DFT results

Calculations on dwornikite (NiSO4·H2O) with revPBE (remark: in its own antiferromagnetic order) yield a net magnetization of 0.00 Bohr magnetons per atom. With vdW-DF3-opt2, we obtain for orthorhombic heptachromium tricarbide a net magnetization of 0.00 Bohr magnetons per atom.